Compound & Space group & Case & Functional & Remark & Result \\
\hline
Sr$_2$Bi$_2$O$_7$ & Imma & -0.5% equibiaxial strain in (010) & HSE & without LO-TO splitting & top zone-centre optical mode 721 cm⁻¹ \\
Ca4Zn4SiGe3 & Imm2 & - & GGA-PBEsol & - & enthalpy of formation -0.54 eV atom⁻¹ \\